Task: estimate the optB88-vdW result for a substitutional Si impurity at the P site (SiP) (site 2 of 6) in WMo3P6As2 (Cm, No. 8) (1 in 18).
Answer: electronic density of states near the Fermi level (within about 0.4 eV) 0.224 states/eV per atom

Q: What does DFT (LDA) give for PdTe (R-3m, No. 166)?
A: The electronic density of states near the Fermi level (within about 0.4 eV) is 0.512 states/eV per atom.

Q: What does DFT-HSE06 give for AgSn4 (C2/m, No. 12)?
A: The electronic density of states near the Fermi level (within about 0.4 eV) is 0.388 states/eV per atom.

Task: estimate the r2SCAN+SOC result for Au2Cu3InSn6 (R-3).
Answer: electronic density of states near the Fermi level (within about 0.4 eV) 0.366 states/eV per atom

Q: What does DFT-PBEsol give for a neutral Al vacancy in HfPtAl (P31m) (27-atom cell)?
A: The electronic density of states near the Fermi level (within about 0.4 eV) is 0.452 states/eV per atom.

Q: What does optB86b-vdW give for Ca6Ta6W2N15Cl (R3m)?
A: The electronic density of states near the Fermi level (within about 0.4 eV) is 0.391 states/eV per atom.

Q: What does rev-vdW-DF2 give for a neutral vacant Rh site (VRh) in Hf4RhAu (P4/mmm, No. 123) (24-atom cell)?
A: The electronic density of states near the Fermi level (within about 0.4 eV) is 0.633 states/eV per atom.

Task: estimate the DFT-PBEsol result for a substitutional Fe impurity at the Mn site (FeMn) in LaMnSiN (P4/nmm, No. 129) (1 in 8).
Answer: electronic density of states near the Fermi level (within about 0.4 eV) 0.438 states/eV per atom, degree of spin polarisation around EF 21.67 %, net magnetic moment of the simulation cell (spin only) 10.73 μB and max. atomic spin moment ms 1.648 μB

Task: estimate the DFT-HSE06 result for a neutral vacant Ga site (VGa) (10-fold site) in YGa3Al2 (P-3m1, No. 164) (36-atom cell) (remark: doubtful).
Answer: electronic density of states near the Fermi level (within about 0.4 eV) 0.331 states/eV per atom

Q: What does HSE06+D3(BJ) give for Zr3SSe3Te2 (P3m1, No. 156)?
A: The electronic density of states near the Fermi level (within about 0.4 eV) is 0.156 states/eV per atom.

Task: estimate the vdW-DF-C09 result for Sr2CuO3 (Immm).
Answer: electronic density of states near the Fermi level (within about 0.4 eV) 0.127 states/eV per atom

Q: What does DFT-PBEsol give for Zn substituting for Fe (next to 4 Fe and 4 Si) in Fe3Si (Fm-3m) (1 in 24)?
A: The electronic density of states near the Fermi level (within about 0.4 eV) is 0.867 states/eV per atom, the degree of spin polarisation around EF is 17.65 %, the net magnetic moment of the simulation cell (spin only) is 35.26 μB and the max. atomic spin moment ms is 2.508 μB.

Task: estimate the DFT-PBEsol result for a neutral vacant Ru site (VRu) in LaRu2SiAs (I4mm, No. 107) (25-atom cell).
Answer: electronic density of states near the Fermi level (within about 0.4 eV) 0.512 states/eV per atom

Q: What does vdW-DF2 give for a neutral Co-on-Fe antisite (next to 6 Co, 1 Fe and 7 Ga) in Fe3Co2Ga3 (R3m) (48-atom cell)?
A: The electronic density of states near the Fermi level (within about 0.4 eV) is 0.775 states/eV per atom, the net magnetic moment of the simulation cell (spin only) is 0.051 μB and the max. atomic spin moment ms is 2.528 μB.

Q: What does DFT-HSE06 give for a substitutional Ir impurity at the Si site (IrSi) in Mn5Si3-type Y5Si3 (1 in 12)?
A: The electronic density of states near the Fermi level (within about 0.4 eV) is 0.455 states/eV per atom.

Q: What does DFT-HSE06 give for Nb3Pd2Al3 (P-62m, No. 189)?
A: The electronic density of states near the Fermi level (within about 0.4 eV) is 0.442 states/eV per atom.

Task: estimate the r2SCAN+SOC result for Cd substituting for Ti in D019 Ti3In (P63/mmc) (1 in 18).
Answer: electronic density of states near the Fermi level (within about 0.4 eV) 1.124 states/eV per atom

Task: estimate the DFT-r2SCAN result for a substitutional Cl impurity at the O site (ClO) in Sr2Ti2AsSbOF2 (I4mm, No. 107) (1 in 4).
Answer: electronic density of states near the Fermi level (within about 0.4 eV) 0.382 states/eV per atom

Task: estimate the DFT-HSE06 result for a substitutional Br impurity at the S site (BrS) in Ti3AgS6 (P-31c, No. 163) (1 in 24) (remark: doubtful: the cell isn't fully relaxed).
Answer: electronic density of states near the Fermi level (within about 0.4 eV) 0.369 states/eV per atom

Q: What does DFT (LDA) give for a neutral Sc interstitial (Sc_i) in Sc3Cu6Ga5 (C2/m, No. 12) (28-atom cell)?
A: The electronic density of states near the Fermi level (within about 0.4 eV) is 0.462 states/eV per atom.

Task: estimate the DFT-HSE06 result for a substitutional Sn impurity at the Si site (SnSi) (site 1 of 6) in GeSi6C (Pmm2, No. 25) (1 in 48).
Answer: electronic density of states near the Fermi level (within about 0.4 eV) 0.036 states/eV per atom

Task: estimate the r2SCAN+SOC result for Pb substituting for Al (site 2 of 3) in Ti4MoAl3 (P4/mmm) (1 in 12).
Answer: electronic density of states near the Fermi level (within about 0.4 eV) 0.757 states/eV per atom

Task: estimate the DFT-HSE06 result for MoPd12 (Im-3, No. 204).
Answer: electronic density of states near the Fermi level (within about 0.4 eV) 0.747 states/eV per atom

Task: estimate the DFT (LDA) result for Ca2Ni4ZnP3 (C222, No. 21).
Answer: electronic density of states near the Fermi level (within about 0.4 eV) 0.544 states/eV per atom

Q: What does r2SCAN+D3(BJ) give for Ca2Zn4InGa3 (P-4m2, No. 115)?
A: The electronic density of states near the Fermi level (within about 0.4 eV) is 0.313 states/eV per atom.

Task: estimate the DFT-PBEsol result for a neutral Pt vacancy (next to 3 Sm and 6 Sn) in SmPtSn (P-62m) (27-atom cell).
Answer: electronic density of states near the Fermi level (within about 0.4 eV) 2.979 states/eV per atom, degree of spin polarisation around EF 82.70 %, net magnetic moment of the simulation cell (spin only) 50.81 μB and max. atomic spin moment ms 5.539 μB

Task: estimate the DFT-HSE06 result for a substitutional Hf impurity at the vanadium site (Hf_V) in Cr3Si-type V3Pt (8.33% Hf).
Answer: electronic density of states near the Fermi level (within about 0.4 eV) 0.678 states/eV per atom

Q: What does OFR2 give for TiTe4 (P4/mcc, No. 124)?
A: The electronic density of states near the Fermi level (within about 0.4 eV) is 0.342 states/eV per atom.

Task: estimate the DFT-r2SCAN result for a substitutional Ga impurity at the Si site (GaSi) in Fe2Al3Si (Fd-3m, No. 227) (1 in 4).
Answer: electronic density of states near the Fermi level (within about 0.4 eV) 0.544 states/eV per atom

Q: What does optB88-vdW give for MnSn2 (I4/mcm)?
A: The electronic density of states near the Fermi level (within about 0.4 eV) is 0.658 states/eV per atom, the degree of spin polarisation around EF is -25.92 % and the max. atomic spin moment ms is 2.335 μB.
When it is measured, the ordered moment is 2.3 μB (tetragonal, for Mn, neutron diffraction).

Q: What does DFT-HSE06 give for NaSr2Ta3O9 (P-3m1, No. 164)?
A: The electronic density of states near the Fermi level (within about 0.4 eV) is 0.169 states/eV per atom.

Task: estimate the DFT-HSE06 result for a substitutional Si impurity at the Ge site (SiGe) in BaPd3Ge (Imma, No. 74) (1 in 6).
Answer: electronic density of states near the Fermi level (within about 0.4 eV) 0.352 states/eV per atom